{"compound": "Zn7MgO8", "space_group": "P3m1", "method": "r²SCAN+rVV10, at 0 K, by one route", "Ps [μC cm⁻²]": 84.4}
{"compound": "ZnBaO2", "space_group": "P3121", "method": "r²SCAN+rVV10, at 0 K, by one route", "Ps [μC cm⁻²]": 0}
{"compound": "Al4Gd4O11", "space_group": "Pm", "method": "r²SCAN+rVV10, at 0 K, by one route", "Ps [μC cm⁻²]": 0.6}
{"compound": "Gd3AlO6", "space_group": "Cmc21", "method": "r²SCAN+rVV10, at 0 K, by one route", "Ps [μC cm⁻²]": 29.7}